Simulation summary

According to r2SCAN+rVV10 on rescaled r2SCAN geometries, nitrogen trapped by the tantalum vacancy in Ta2C (space group #164) (N in a Ta vacancy surrounded by 5 Ta and 1 C, C host atoms displaced from ideal sites, vacancy creation included, N supplied from N2 gas, removed Ta to pure Ta) (remark: not checked against measurements) has a solution energy without ZPE correction of 3.00 eV and an E_sol incl. r2SCAN ZPE of 3.02 eV.

According to r²SCAN, chlorine trapped by the carbon vacancy in TiC (space group #225) (Cl with 6 Ti and 12 C neighbors, incl. vacancy formation, μ_Cl from HCl with H2 released, μ_C from pure C) (remark: not checked against measurements) has a solution energy without ZPE correction of 1.34 eV and an E_sol (with ZPE) of 1.36 eV.

At the optB86b-vdW on r2SCAN geometries level, Ge on C's site in Mo2C (space group Pbcn) (remark: not checked against measurements) shows a Ge impurity formation energy, referenced to bulk Ge and diamond of 4.28 eV.

According to r²SCAN, a Ca substitutional on Ni in NiSi2 (space group #225) (remark: not checked against measurements) has a heat of solution of calcium (references: bulk Ca and bulk Ni) of 6.08 eV.

According to r²SCAN, an extra Rh atom in amorphous SiO2 with one OH group to six Si (charge +3, Fermi level at mid-gap, mean over cells' lowest sites) (remark: not checked against measurements; the glass is a bond-switching model) has a heat of solution relative to bulk Rh of 9.65 eV and an insertion energy relative to an isolated Rh atom of 4.24 eV.

At the r2SCAN on r2SCAN+rVV10 geometries level, one H2O molecule in glassy Y2Si2O7 (lowest-energy site in one cell, centered 2.55 Å from the nearest atom of the pristine glass, shortest contact H–O 1.66 Å) (remark: not checked against measurements; a learned potential made the glass; for the intact gas, which may also react with the glass) shows an E(host + dissolved gas) − E(host) − E(free gas) of -0.98 eV.

At the r²SCAN level, an extra Mo atom in amorphous Ga2O3 (charge +5, Fermi level at mid-gap, mean over cells' lowest sites) (remark: not checked against measurements; a learned potential made the glass; charge or spin leaves the guest in some cells) shows a heat of solution relative to bulk Mo of -2.57 eV and an insertion energy relative to an isolated Mo atom of -8.19 eV.

According to DD-PBE0 on r2SCAN geometries, an extra Ta atom in amorphous SiO2 (charge +1, Fermi level at mid-gap, mean over cells' lowest sites) (remark: not checked against measurements; a learned potential made the glass) has an insertion energy relative to an isolated Ta atom of -4.23 eV.

At the PBEsol on r2SCAN geometries level, a Rh substitutional on Zr in ZrC (space group #225) (remark: not checked against measurements) shows a heat of solution of rhodium (references: bulk Rh and bulk Zr) of 4.50 eV.

According to r2SCAN+rVV10 on rescaled r2SCAN geometries, the C interstitial in NiSi (space group #62) (most stable site, C taken from diamond) (remark: not checked against measurements) has a solution energy without ZPE correction of 3.17 eV.

At the r²SCAN level, an extra Be atom in organosilicate glass (SiCOH) with CH2 as a quarter of its bridges (q = +2, midgap Fermi level, mean over the most stable site in each supercell) (remark: not checked against measurements; the glass is a bond-switching model) shows a heat of solution relative to bulk Be of 2.22 eV and an insertion energy relative to an isolated Be atom of -1.58 eV.

At the r2SCAN on r2SCAN+rVV10 geometries level, one N2 molecule in glassy TiSi2O6 (lowest-energy site in one cell, centered 3.12 Å from the nearest atom of the pristine glass, shortest contact N–Ti 2.60 Å) (remark: not checked against measurements; a learned potential made the glass; bonds of the glass change) shows an E(host + dissolved gas) − E(host) − E(free gas) of -0.13 eV.

According to PBEsol on r2SCAN geometries, a Pt substitutional on N in Nb4N3 (space group #139) (lowest-energy inequivalent site) (remark: not checked against measurements) has a Pt impurity formation energy, referenced to bulk Pt and N2 of 6.84 eV.

According to r²SCAN, Ir on a lattice site in Os (space group #194) (remark: not checked against measurements) has a heat of solution of Ir from bulk iridium of -0.03 eV.

At the HSE06 on r2SCAN geometries level, an additional cobalt atom in the amorphous La2Hf2O7 matrix (net charge 0, mean of per-cell minimum-energy sites) (remark: not checked against measurements; a learned potential made the glass; the glass settled further in some cells) shows an insertion energy relative to an isolated Co atom of -1.30 eV.

At the PBEsol on r2SCAN geometries level, amorphous silicon oxycarbide with 9% C and without H, containing one interstitial Sn atom (q = +2, midgap Fermi level, mean over the most stable site in each supercell) (remark: not checked against measurements; the glass is a bond-switching model) shows a heat of solution relative to bulk Sn of 2.25 eV and an insertion energy relative to an isolated Sn atom of -1.31 eV.